DFT results

With PBEsol + Boltzmann transport with a constant relaxation time, we obtain for LiPdH (P4/mmm) (crystal structure from r2SCAN) (remark: the same calculation in r2SCAN missed its lab check on Hall coefficients for a constant mean free path; a component's sign depends on the scattering that is assumed) an ordinary Hall effect (OHE) coefficient in a weak a-axis magnetic field at 295 K (negative for electrons) of -1.58 ×10⁻¹⁰ m³/C, an ordinary part of the weak-field Hall coefficient at 295 K for H//c (RH < 0 if electron-like) of 2.89 ×10⁻¹⁰ m³/C and an orientation-averaged normal Hall coefficient at 295 K (low field, negative for n-type conduction) of -0.093 ×10⁻¹⁰ m³/C.

With LAK + Boltzmann transport with a constant relaxation time, we obtain for LaIrP (I4_1md) (crystal structure from r2SCAN) (remark: the same calculation in r2SCAN missed its lab check on Hall coefficients for a constant mean free path; a component's sign depends on the scattering that is assumed) an ordinary Hall effect (OHE) coefficient in a weak a-axis magnetic field at 295 K (negative for electrons) of 1.10 ×10⁻¹⁰ m³/C, an ordinary part of the weak-field Hall coefficient at 295 K for H//c (RH < 0 if electron-like) of -0.708 ×10⁻¹⁰ m³/C and an orientation-averaged normal Hall coefficient at 295 K (low field, negative for n-type conduction) of 0.500 ×10⁻¹⁰ m³/C.

Calculations on Y3Rh3Ga8 (Immm) (r2SCAN structure, axes a < b < c) with LAK + Boltzmann transport with a constant mean free path (remark: the same calculation in r2SCAN missed its lab check; the mean Hall coefficient's sign depends on the scattering that is assumed) yield an ordinary Hall effect (OHE) coefficient in a weak a-axis magnetic field at 295 K (negative for electrons) of -3.83 ×10⁻¹⁰ m³/C, a normal Hall coefficient at 295 K (low field along b, negative for n-type conduction) of 2.60 ×10⁻¹⁰ m³/C, an ordinary part of the weak-field Hall coefficient at 295 K for H//c (RH < 0 if electron-like) of 2.40 ×10⁻¹⁰ m³/C and an orientation-averaged normal Hall coefficient at 295 K (low field, negative for n-type conduction) of 0.395 ×10⁻¹⁰ m³/C.

Calculations on Hf3Ir5B2 (P4/mbm) (crystal structure from r2SCAN) with LAK + Boltzmann transport with a constant mean free path (remark: the same calculation in r2SCAN missed its lab check; a component's sign depends on the scattering that is assumed; so anisotropic that a polycrystal's value can lie far from the mean; numerically unsure, as it hardly conducts in one direction) yield an ordinary Hall effect (OHE) coefficient in a weak a-axis magnetic field at 295 K (negative for electrons) of 0.274 ×10⁻¹⁰ m³/C, an ordinary part of the weak-field Hall coefficient at 295 K for H//c (RH < 0 if electron-like) of -153 ×10⁻¹⁰ m³/C and an orientation-averaged normal Hall coefficient at 295 K (low field, negative for n-type conduction) of -50.7 ×10⁻¹⁰ m³/C.

Calculations on MgRh6P4 (P-6m2) (crystal structure from r2SCAN) with PBEsol + Boltzmann transport with a constant relaxation time (remark: the same calculation in r2SCAN missed its lab check on Hall coefficients for a constant mean free path; the mean Hall coefficient's sign depends on the scattering that is assumed) yield an ordinary Hall effect (OHE) coefficient in a weak a-axis magnetic field at 295 K (negative for electrons) of -2.90 ×10⁻¹⁰ m³/C, an ordinary part of the weak-field Hall coefficient at 295 K for H//c (RH < 0 if electron-like) of 2.40 ×10⁻¹⁰ m³/C and an orientation-averaged normal Hall coefficient at 295 K (low field, negative for n-type conduction) of -1.13 ×10⁻¹⁰ m³/C.

Calculations on Pd5Bi2 (C2/m) (relaxed using the r2SCAN functional, b the shortest axis and a the longest) with LAK + Boltzmann transport with a constant mean free path (remark: the same calculation in r2SCAN missed its lab check) yield an orientation-averaged normal Hall coefficient at 295 K (low field, negative for n-type conduction) of 0.002 ×10⁻¹⁰ m³/C.

With r2SCAN + Boltzmann transport with a constant relaxation time, we obtain for Cu5Sn2Te7 (C2) (relaxed using the r2SCAN functional, b the shortest axis and a the longest) (remark: this method missed its lab check on Hall coefficients for a constant mean free path; without dispersion, so weakly bound layers or chains may lie too far apart) an orientation-averaged normal Hall coefficient at 295 K (low field, negative for n-type conduction) of 15.8 ×10⁻¹⁰ m³/C.

Calculations on Li2La2Ge3 (Cmcm) (r2SCAN-relaxed structure, a < c < b) with r2SCAN+SOC + Boltzmann transport with a constant mean free path (remark: the same calculation in r2SCAN missed its lab check; a component's sign depends on the scattering that is assumed; so anisotropic that a polycrystal's value can lie far from the mean) yield an ordinary Hall effect (OHE) coefficient in a weak a-axis magnetic field at 295 K (negative for electrons) of -14.7 ×10⁻¹⁰ m³/C, a normal Hall coefficient at 295 K (low field along b, negative for n-type conduction) of 7.30 ×10⁻¹⁰ m³/C, an ordinary part of the weak-field Hall coefficient at 295 K for H//c (RH < 0 if electron-like) of 34.8 ×10⁻¹⁰ m³/C and an orientation-averaged normal Hall coefficient at 295 K (low field, negative for n-type conduction) of 9.13 ×10⁻¹⁰ m³/C.

Calculations on ZrCd (P4/nmm) (crystal structure from r2SCAN) with HSE06 + Boltzmann transport with a constant relaxation time (remark: the same calculation in r2SCAN missed its lab check on Hall coefficients for a constant mean free path; a component's sign depends on the scattering that is assumed) yield an ordinary Hall effect (OHE) coefficient in a weak a-axis magnetic field at 295 K (negative for electrons) of 7.05 ×10⁻¹⁰ m³/C, an ordinary part of the weak-field Hall coefficient at 295 K for H//c (RH < 0 if electron-like) of -0.100 ×10⁻¹⁰ m³/C and an orientation-averaged normal Hall coefficient at 295 K (low field, negative for n-type conduction) of 4.66 ×10⁻¹⁰ m³/C.

With PBEsol + Boltzmann transport with a constant mean free path, we obtain for Heusler ScPd2Ga (crystal structure from r2SCAN) (remark: the same calculation in r2SCAN missed its lab check; the lattice has imaginary phonons at 295 K in one or more functionals) an ordinary low-field Hall coefficient RH at 295 K (negative for electrons) of 1.08 ×10⁻¹⁰ m³/C.

Calculations on Pt5TlAs (P4/mmm) (crystal structure from r2SCAN) with r2SCAN+SOC + Boltzmann transport with a constant relaxation time (remark: the same calculation in r2SCAN missed its lab check on Hall coefficients for a constant mean free path; a component's sign depends on the scattering that is assumed) yield an ordinary Hall effect (OHE) coefficient in a weak a-axis magnetic field at 295 K (negative for electrons) of 10.4 ×10⁻¹⁰ m³/C, an ordinary part of the weak-field Hall coefficient at 295 K for H//c (RH < 0 if electron-like) of 2.56 ×10⁻¹⁰ m³/C and an orientation-averaged normal Hall coefficient at 295 K (low field, negative for n-type conduction) of 7.78 ×10⁻¹⁰ m³/C.

Calculations on CaGa2 (P6_3/mmc) (crystal structure from r2SCAN) with r2SCAN+SOC + Boltzmann transport with a constant relaxation time (remark: the same calculation in r2SCAN missed its lab check on Hall coefficients for a constant mean free path; the mean Hall coefficient's sign depends on the scattering that is assumed) yield an ordinary Hall effect (OHE) coefficient in a weak a-axis magnetic field at 295 K (negative for electrons) of 55.1 ×10⁻¹⁰ m³/C, an ordinary part of the weak-field Hall coefficient at 295 K for H//c (RH < 0 if electron-like) of 23.8 ×10⁻¹⁰ m³/C and an orientation-averaged normal Hall coefficient at 295 K (low field, negative for n-type conduction) of 44.6 ×10⁻¹⁰ m³/C.

Calculations on pyrite-type rhodium ditelluride (crystal structure from r2SCAN) with r2SCAN + Boltzmann transport with a constant relaxation time (remark: this method missed its lab check on Hall coefficients for a constant mean free path) yield an ordinary low-field Hall coefficient RH at 295 K (negative for electrons) of -3.10 ×10⁻¹⁰ m³/C.

With r2SCAN + Boltzmann transport with a constant relaxation time, we obtain for Nb3AsTe3 (P6_3/m) (crystal structure from r2SCAN) (remark: this method missed its lab check on Hall coefficients for a constant mean free path; so anisotropic that a polycrystal's value can lie far from the mean) an ordinary Hall effect (OHE) coefficient in a weak a-axis magnetic field at 295 K (negative for electrons) of -23.9 ×10⁻¹⁰ m³/C, an ordinary part of the weak-field Hall coefficient at 295 K for H//c (RH < 0 if electron-like) of -26.4 ×10⁻¹⁰ m³/C and an orientation-averaged normal Hall coefficient at 295 K (low field, negative for n-type conduction) of -24.7 ×10⁻¹⁰ m³/C.

With HSE06 + Boltzmann transport with a constant relaxation time, we obtain for Li2CuSn (F-43m) (crystal structure from r2SCAN) (remark: the same calculation in r2SCAN missed its lab check on Hall coefficients for a constant mean free path) an ordinary low-field Hall coefficient RH at 295 K (negative for electrons) of 1.80 ×10⁻¹⁰ m³/C.

With HSE06 + Boltzmann transport with a constant relaxation time, we obtain for C15 ZrW2 (crystal structure from r2SCAN) (remark: the same calculation in r2SCAN missed its lab check on Hall coefficients for a constant mean free path; the mean Hall coefficient's sign depends on the scattering that is assumed) an ordinary low-field Hall coefficient RH at 295 K (negative for electrons) of 0.621 ×10⁻¹⁰ m³/C.